Simulation summary

compound & system & theory & remark & result \\
\hline
2×1 reconstruction of the clean Si(001) surface & reaction SiH4(g) → SiH3* + H* (dissociative adsorption) at neighbouring atoms of two dimers in one row (bare Ge and bare Ge), lateral cell area of 2.36 nm² & transition-state theory on RPBE//r²SCAN+rVV10 & r2SCAN+rVV10 missed its lab check on barriers; a state with two lone dangling bonds may have a lower, spin-polarized form & log rate (base 10, s⁻¹ per free site) with the gas at 1 Torr as the initial state, at 400 °C -2.3; log rate (base 10, s⁻¹ per free site) with the gas at 1 Torr as the initial state, at 600 °C -1.0; log rate (base 10, s⁻¹ per free site) with the gas at 1 Torr as the initial state, at 800 °C -0.2; log rate (base 10, s⁻¹ per free site) with the gas at 1 Torr as the initial state, at 1000 °C 0.4 \\
OH-terminated amorphous Al2O3 (7.2 OH nm⁻²) & reaction O-H* + Mo(NtBu)2(NMe2)2 → O-Mo(NtBu)2(NMe2)* + HNMe2 (Mo(NtBu)2(NMe2)2 = bis(tert-butylimido)bis(dimethylamido)molybdenum) at a full inhibitor layer of butylphosphonic acid (bound by BuPO3H2 + OH* → PC4H10O3* + H2O; 5.4 per nm²), slab cell with a surface area of 1.11 nm² & r²SCAN+rVV10 & not checked against measurements; from a constrained structure, not a true saddle; one patch of a glass that a learned potential made; the reference layer relaxed to a lower form; the slab has a lower form & apparent barrier (transition state vs. separated reactants) 17.11 eV; TS energy on the inhibited surface relative to that on the uninhibited surface, each at its best site 18.30 eV \\
wurtzite AlN:In with 25% cation substitution and In columns running along the c axis & monodomain state, Al36In12N48 cell at its equilibrium lattice parameters & GGA-PBEsol & not checked against measurements & piezoelectric tensor component e33 1.39 C/m2; piezoelectric tensor component e31 -0.61 C/m2; piezoelectric tensor component e15 -0.38 C/m2; clamped-film piezoelectric coefficient e31,f -1.04 C/m2 \\
clean NiAl(110) & N atom (bonded to 2 C and Al, and to Al of the surface; one of 2 alike) of intact adsorbed Al(NMe2)3, θ = 1.08 nm⁻² & PBEsol ΔSCF on r²SCAN+rVV10 geometries & its lab check passed, but had no case like this & N 1s binding energy (referenced to the Fermi level, calibrated to one measured line) 398.66 eV \\